Calculated properties

Co2O(PO4) (C2/c) was studied in r2SCAN+rVV10, where its formation energy with respect to competing phases equals 14 meV per atom.
Al2SiCN2 (P63mc) was studied in r2SCANh, where its calculated electronic band gap equals 4.58 eV.
Cu2Mn8Se9 (Cm) was studied in DFT (r2SCAN), where its maximum local magnetic moment equals 4.25 Bohr magnetons, its net magnetization equals 0.00 T and its FM stabilisation energy against the most favourable competing order equals -127 meV per magnetic atom.
Within hybrid DFT (HSE06), MgTiMo2O6 (Imm2) is found to have a net magnetic moment μ of 0.00 μB/atom.
Within DFT (r2SCAN), Pd6In2B (Fm-3m) is found to have a cell volume per atom of 15.1 A^3/atom.
Within r2SCAN+rVV10, Gd3Au3Sb4 (I-43d) is found to have a cell volume per atom of 24.3 A^3/atom.
Within r2SCAN+rVV10, NaBiS2 (I41/amd) is found to have a net magnetic moment μ of 0.00 μB/atom.
hexagonal close-packed Ni was studied in DFT (r2SCAN), where its formation enthalpy equals 0.05 eV atom⁻¹.
Within DFT (LDA), Ac2HAsO2 (Imm2) is found to have a formation enthalpy of -2.43 eV atom⁻¹.
Within DFT (r2SCAN), CsCuF3 (C2/c) is found to have a cell volume per atom of 18.1 A^3/atom.
Within DFT (r2SCAN), MgZn2P2 (R3m) is found to have a cell volume per atom of 19.3 A^3/atom.
Within DFT (r2SCAN), La2Mn2O7 (Cmc21) is found to have a formation enthalpy of -2.87 eV atom⁻¹.
Th3Mn2Co3Al (Amm2) was studied in DFT (r2SCAN), where its maximum local magnetic moment equals 3.56 Bohr magnetons, its net magnetization equals 0.59 T, its abs(P(E_F)) equals 0.0 % and its FM stabilisation energy against the most favourable competing order equals 8 meV per magnetic atom.
Within DFT (r2SCAN), Al3BP4O16 (I-4) is found to have a formation enthalpy of -2.75 eV atom⁻¹.
Li2BaSi (Pmmn) was studied in DFT-PBE, where its net magnetic moment μ equals 0.00 μB/atom.
Within r2SCAN+U+rVV10, K2MnF5 (C2/m) (remark: the magnetic order is undecided) is found to have a maximum local magnetic moment of 3.23 Bohr magnetons, a net magnetization of 0.33 T and a FM stabilisation energy against the most favourable competing order of 0.0 meV per magnetic atom.
Within DFT (r2SCAN), CdZn7 (P-6m2) is found to have a ρ of 7.47 g cm⁻³, a formation energy with respect to competing phases of 50 meV per atom, a cohesive energy of 1.37 eV atom⁻¹ and a total density of states (TDOS) at E_F of 0.19 per eV per atom.
MnTe (P-3m1) was studied in DFT (r2SCAN), where its net magnetic moment μ equals 0.00 μB/atom.
Within r2SCAN+U, Co2P4O13 (P21/m) is found to have a formation enthalpy of -1.98 eV atom⁻¹.
TlAlGeO4 (P31c) was studied in hybrid DFT (HSE06), where its calculated electronic band gap equals 5.30 eV.
Rh4Pt2Hg7Pb5 (Cm) was studied in r2SCAN+rVV10, where its cell volume per atom equals 21.1 A^3/atom.
Within hybrid DFT (HSE06), GaAsO3 (P6322) is found to have a calculated minimum direct band gap of 5.03 eV.
Within an optimally tuned hybrid (PBE-based), spinel Mg2GeO4 is found to have an optimally tuned short-range exact-exchange fraction of 31.7 % and a spread of the Wannier function used for tuning of 0.86 Å².
AlSbO4 (P2/c) was studied in DFT (r2SCAN), where its cell volume per atom equals 10.0 A^3/atom.
Zr2CoH5 (I4/m) was studied in DFT (r2SCAN), where its net magnetic moment μ equals 0.17 μB/atom.
V5IrBe2 (P-4m2) (no spin) was studied in DFT (r2SCAN), where its ρ equals 7.99 g cm⁻³, its cohesive energy equals 5.04 eV atom⁻¹ and its total density of states (TDOS) at E_F equals 1.00 per eV per atom.
RbMoBr3 (C2/c) was studied in r2SCAN+U+rVV10, where its net magnetic moment μ equals 0.00 μB/atom.
Sr2WO5 (P21/m) was studied in DFT (r2SCAN), where its cell volume per atom equals 16.6 A^3/atom.
Na2TiTeO6 (R3) was studied in r2SCAN, quasi-harmonic to first order, where its α_V/3 at room temperature (r2SCAN) equals 13.5 ×10⁻⁶ K⁻¹, its r²SCAN mean coefficient of linear thermal expansion (CLTE) between 300 and 1000 K equals 15.2 ×10⁻⁶ K⁻¹, its r2SCAN-calculated mean Grüneisen constant at room temperature equals 1.21 and its α_V B_T (300 K, r²SCAN) equals 3.03 MPa/K.
Within hybrid DFT (HSE06), MnCrNbO6 (P312) is found to have a calculated minimum direct band gap of 2.26 eV.
CuZn2GaO4 (P-3m1) was studied in DFT (r2SCAN), where its ρ equals 5.95 g cm⁻³ and its cohesive energy equals 4.17 eV atom⁻¹.
Within DFT (r2SCAN), CoCdH3 (Pm-3m) is found to have a formation enthalpy of 0.17 eV atom⁻¹.